Simulation summary

formula & symmetry & system & functional & result \\
\hline
Ru-Ni compound Ru$_{5}$Ni & P-6m2 & - & r2SCAN meta-GGA & D(E) averaged from about 0.2 eV below to about 0.2 eV above E$_{F}$ 0.902 states/eV per atom \\
ordered In$_{0.5}$Ga$_{0.5}$P$_{0.5}$As$_{0.5}$ & P3m1 & uniaxial strain ∥ [0001]: -1% & DFT (PBE) & a 4.137 Å; cell parameter along the c axis 6.729 Å; crystal density 4.835 g/cm3; average nearest-neighbor distance 2.458 Å; shortest center-to-vertex distance in the In coordination polyhedron 2.549 Å; longest In–X distance (X = first-shell neighbor) 2.660 Å \\